* HfSi₅N₈ (space group I-4): PBE+rVV10L (remark: doubtful) hole eff. mass (directional harmonic avg.) 1.892 m_0
* Ti₄CN₂ (space group I4/mmm): SevenNet-0 (machine-learned potential) B0 262 GPa
* ordered Ge₀.₆₂₅Si₀.₃₇₅ (space group P3m1), -0.8% axial strain in the [11-20] direction: PBEsol mean atomic volume 22 Å^3/atom
* Zr₂Ti₂Pt₃Si₅ (space group C2): SCAN (remark: doubtful: it includes the strain energy of another functional's geometry) formation energy per atom -0.6 eV per atom
* ordered W₀.₅Mo₀.₅Se₂ (space group Pmmn), +1% [010] uniaxial strain, lateral dimensions fixed: PBE+D3(BJ) lowest optical phonon frequency at Γ (imaginary shown as negative) 25.91 cm-1
* Mn₃GeO₄ (space group Cm): rev-vdW-DF2 avg. NN distance at the Mn site (4 neighbors) 2.103 angstrom
* ZrVS₄ (space group P-6m2): PBE+D3(BJ) (remark: doubtful) D(E) averaged from about 0.2 eV below to about 0.2 eV above EF 0.316 states/eV per atom, spin polarization near the Fermi level -51.09 %
* MgZnO2 (space group R-3m), +2.4% biaxial strain in the (0001) plane, other dimensions held: rigid-ion Morse (force field) energy relative to the unstrained structure 13.49 meV per atom, ⟨σ∥⟩ (tension positive) 9.136 GPa